Within LDA, Zn4Ta2O9 (P-3c1, No. 165) (+3% equibiaxial strain in (10-10)) is found to have an atomic volume of 10.9 Å^3/atom.